Simulation summary

Ca2TeF2 [I4/mmm] by r²SCAN → hole eff. mass (ab plane) 0.35 m_0
CaB2TeO6 [R-3] by r²SCAN → hole eff. mass (ab plane) 3.8 m_0, hole effective mass along the c axis 4.1 m_0
CaIn2S4 [Imma] by r²SCAN → hole effective mass along [100] 0.35 m_0, hole effective mass along the c axis 2.4 m_0, hole effective mass along b 5.8 m_0
Sr8RhSi2O14 [C2] by r²SCAN → hole effective mass along the c axis 17 m_0
BNH2F2 [Cmc2_1] by r²SCAN+rVV10 → hole effective mass along the c axis 0.70 m_0, hole effective mass along b 10 m_0, hole effective mass along [100] 13 m_0
NaFeP2O6F2 [P2_1/c] by r²SCAN+U → m_h at 2° to [100] 8.3 m_0
Cs2AuCl [Cmcm] by r²SCAN+rVV10 → hole effective mass along the c axis 0.32 m_0, hole effective mass along [100] 0.37 m_0
Rb2RuBr2Cl4 [I4/mmm] by r²SCAN+rVV10 → hole eff. mass (ab plane) 4.3 m_0, hole effective mass along the c axis 3.2 m_0
Cu2FeBr4 [I-42m] by r²SCAN+U+rVV10 → hole eff. mass (ab plane) 3.3 m_0
BAsSe4 [I-4] by r²SCAN+rVV10 → hole eff. mass (ab plane) 0.71 m_0, hole effective mass along the c axis 0.30 m_0
FeAlBr6 [Cm] by r²SCAN+U+rVV10 → effective mass of holes at 7° to the ab-plane normal 4.4 m_0, hole effective mass along b 4.4 m_0, m_h at 7° to [100] 6.8 m_0
C8H18Cu2I2N2 [P21/c] by r²SCAN+rVV10 → hole effective mass perpendicular to the ab plane 5.5 m_0, hole effective mass along b 11 m_0